Calculated properties

At the r²SCAN level, CsClF₂ (space group #12) shows a static dielectric constant ε0 of 5.